DFT results

Formula; Symmetry; Case; Theory; Remark; Result
hexagonal PtPb; -; -; RPBE + Boltzmann transport; the same calculation in r2SCAN missed its lab check; "phonon-limited electrical resistivity along a at 373 K 22.7 micro-ohm cm; ρ_ph along the c axis at 373 K 43.3 micro-ohm cm; orientationally averaged phonon-limited resistivity at 373 K 27.0 micro-ohm cm"
wurtzite Al0.83Sc0.17N containing 4.17 at.% gadolinium relative to total cations; -; σ = 0, Al38Sc8Gd2N48 SQS (one configuration), lowest path found for P reversal of 48 f.u., no constraint on the path; HSE06 on r2SCAN+rVV10 geometries; not checked against measurements; ferroelectric switching barrier 69.1 meV per formula unit
wurtzite ZnO with Mg on 50% of the cation sites, with the dopants confined to every second basal plane; -; stress-free, Zn24Mg24O48 cell; r2SCAN+rVV10; -; "average volume per cation 23.43 Å3; c-to-a ratio 1.570; mean u parameter 0.3871"
monoclinic InGaZnO4; P2/m; Si dopant on a Ga site adjacent to the In vacancy, Ga and Zn ordered in rows, charge -1, spin 1/2, on the In site with 6 O at a mean 2.19 Å, about C1 symmetry, nucleus: O with 1 Zn at 2.02 Å and 2 In at 2.24 Å, with the most spin; DD-PBE0 on HSE06 geometries; -; "¹⁷O isotropic hyperfine coupling constant -50.3 MHz; electron–nuclear dipolar coupling constant T for ¹⁷O (A∥ = A_iso + 2T) -133 MHz; ¹⁷O quadrupolar coupling constant C_Q -14.6 MHz; ∫(ρ↑ − ρ↓) dV over the atom's Voronoi cell 0.928 electrons"
F2 on free-standing monolayer MoS2 with 1/16 of the top-layer S atoms removed; -; coverage 0.72 per nm², reacted: split into 2 × F (on Mo), 1 F-F bond opened; r2SCAN+rVV10; not checked against measurements; reactive chemisorption energy, gas-phase reference (negative = exothermic) -5.10 eV
fcc Rh(100) under a thin melt-quenched Si3N4 layer; -; layer of 48 atoms per nm², mean of 2 samples, 116 Å² surface cell; LAK + Boltzmann transport; "the same calculation in r2SCAN missed its lab check; a learned potential made the layer"; "1 - p (0 for a specular surface) 0.871; resistivity increase due to surface scattering times film thickness, per surface, for thick films 5.75 μΩ cm nm"
Mg-doped polar orthorhombic Hf0.5Zr0.5O2 (Pca2₁) with Mg on 3.12% of cation sites and charge-compensating vacancies on 1.56% of O sites; -; (111) film, biaxial strain ε = +1%, one quasi-random cation arrangement in a Zr16Hf15MgO63 cell; PBEsol; not checked against measurements; "average low-frequency dielectric constant at constant strain 25.3; static dielectric constant perpendicular to the film plane at constant strain 24.8; mean optical dielectric constant 5.24; static relative permittivity ε_r along the long axis a at constant strain 21.7; constant-strain static dielectric constant, b-axis component 27.6; static dielectric constant along the polar c axis at fixed strain 26.7"
gaseous pentakis(dimethylamido)tantalum (Ta(NMe2)5); -; "N atom (bonded to 2 C and Ta; N-C 1.45 Å, N-Ta 1.98 Å), free molecule"; PBEsol ΔSCF on r2SCAN+rVV10 geometries; its lab check passed, but lacked some of these elements; "N 1s binding energy (referenced to the vacuum level, calibrated to one measured line) 403.45 eV; N 1s CLS relative to N coordinated to 3 H in an isolated NH3 molecule -2.07 eV"